Sr2Pt3Cu in R-3m / r2SCAN meta-GGA / states at the Fermi level 0.49 per eV per atom
Ag2F6Li2Mg in C2/m, No. 12 / r²SCAN shifted to the HSE06 gap / refractive index at 589 nm (along b) 1.57 / refractive index at 589 nm (at 38° from c) 1.57 / refractive index at 589 nm (at 19° from a) 1.58